DFT results

We ran GGA-PBEsol on GeSi3 [P-4m2] (+1.5% biaxial strain in the (001) plane) and found that its atomic volume is 21.0 Å³/atom.